DFT results

| crystal | system | theory | remark | Gibbs free energy increase at 25 °C between the two points that define the ωB97M-V barrier [kJ mol⁻¹] |
|---|---|---|---|---|
| attack of acetic acid on the Si-N bond of the silicon nitride model cluster Si(NHSiH$_{3}$)$_{2}$(OH)-NHSiH$_{3}$ in aqueous solution, cleaving that bond | associative attack at 1 molar etchant, with 3 more water molecules included explicitly | B3LYP-D4/C-PCM | this method missed its lab check; ωB97M-V's Si-N barriers are far below those from measured etch rates | 54.4 |
| aqueous cleavage of the Sn-O bond of Sn(CH3)2(OH)-OSn(OH)2CH3 (a cluster model of a tin-oxo resist) by F⁻ | plus 3 explicit H2O, etchant conc. 1 M, route beginning with attachment of the incoming group to the metal | B3LYP-D4/C-PCM | this method missed its lab check; rough, as its top isn't a saddle; the metal has fewer neighbors than in many solids, so may react far more easily than its film; the metal may hold too few waters; ωB97M-V's barriers on metals are below measured ones; forms with a further bridge, which can be much lower, were left out | 32.3 |
| aqueous reaction Si(NH$_{2}$)(OH)$_{2}$-NH$_{2}$ + F⁻ + NH$_{4}$⁺ (Si–N cleavage, silicon nitride cluster model) | 1 M pre-complexed etchant, +3 explicit H2O, associative route | B3LYP-D4/C-PCM | this method missed its lab check; ωB97M-V's Si-N barriers are far below those from measured etch rates | 48.5 |
| reaction in water in which H$_{2}$O$_{2}$ oxidizes the Si–C bond of Si(OH)$_{2}$F-CH$_{3}$ (a molecular model of an organosilicate low-k material) | 1 M etchant, +3 explicit H2O, multi-step oxidation | B3LYP-D4/C-PCM | this method missed its lab check | 138.3 |